{"compound": "As1 Cl1 Cu2 O4", "space_group": "P2₁/m, No. 11", "method": "DFT (r2SCAN)", "specific heat capacity at constant volume cV (T = 298 K) [J g⁻¹ K⁻¹]": 0.518}
{"compound": "As1 Ba2 Bi1 Zn1", "space_group": "P2₁/m, No. 11", "method": "r²SCAN+rVV10", "specific heat capacity at constant volume cV (T = 298 K) [J g⁻¹ K⁻¹]": 0.195}
{"compound": "O2 Si1", "space_group": "I-42d, No. 122", "method": "DFT (r2SCAN)", "specific heat capacity at constant volume cV (T = 298 K) [J g⁻¹ K⁻¹]": 0.732}
{"compound": "Sr2Ni(SeO3)2Cl2", "space_group": "P21/c", "method": "r²SCAN+U", "specific heat capacity at constant volume cV (T = 298 K) [J g⁻¹ K⁻¹]": 0.475}